According to HSE, sulfur at the oxygen position (S_O) (next to 1 Cr, 2 Ni and 1 Zn) in Cr1 Ni1 O4 Zn1 (space group Imma, #74) (substitution level 1/16) has an electronic density of states near the Fermi level (within about 0.4 eV) of 0.009 states/eV per atom, a net spin magnetic moment per cell of 16 μB and a maximum site-projected spin moment of 2.602 μB.
According to GGA-PBEsol, a neutral zirconium-on-platinum antisite (Zr_Pt) in Ga3 Pt1 Zr2 (space group P63/mmc, #194) (36-site supercell) has an electronic density of states near the Fermi level (within about 0.4 eV) of 0.782 states/eV per atom.